Calculated properties

MoSc2CaO6 [#1] / HSE / computed direct gap Eg^dir: 2.03 eV